Simulation summary

[rev-vdW-DF2] F substitutional at the Se site of freestanding single-layer InSe (remark: its spin or shape changed in this method; such values missed their lab check): trap level Et − Ev (+/0) = 0.98 eV, donor ionization energy (+/0) = 0.49 eV, Fermi-level position of the +1/0 charge-state transition, with the vacuum level as zero = -5.18 eV, acceptor ionization energy (0/-) = 1.48 eV, trap depth Ec − Et (0/-) = -0.02 eV, Fermi-level position of the 0/-1 charge-state transition, with the vacuum level as zero = -4.68 eV
[scalar-relativistic r2SCAN] free pair of neutral strontium and palladium atoms, lowest state found, positive when the dipole vector (− to +) points toward Pd: dipole moment at R = 2.2 Å = -4.44 D
[ωB97X-D3(BJ)] gaseous AgCl(N2)⁻, doublet, in loosely held pieces, anion of: chloro(dinitrogen)silver: harmonic frequency ω_1 (of 6 modes, lowest first) = 24 cm⁻¹, harmonic frequency ω_2 (of 6 modes, lowest first) = 47 cm⁻¹, harmonic frequency ω_3 (of 6 modes, lowest first) = 63 cm⁻¹, harmonic frequency ω_4 (of 6 modes, lowest first) = 68 cm⁻¹, harmonic frequency ω_5 (of 6 modes, lowest first) = 223 cm⁻¹, harmonic frequency ω_6 (of 6 modes, lowest first) = 2496 cm⁻¹
[r2SCAN+rVV10 with PBEsol's Born charges and ε∞] perovskite SrTiO3 supercell of 8 formula units with 1 Ti replaced by Zn and another 2 by Ta, lowest-energy configuration found, zero stress, space group P1, pseudocubic axes a ≤ b ≤ c, single-domain response at 0 K and constant strain (remark: this method missed its lab check; a very soft mode makes the permittivity uncertain along one axis; the cell is polar, so this may be a frozen ferroelectric's response; its symmetry isn't settled; omits the quantum motion that keeps real SrTiO3 non-polar): mean static relative permittivity = 143, zero-frequency relative permittivity along a = 181, static dielectric constant along b = 188, static dielectric constant along c = 61.5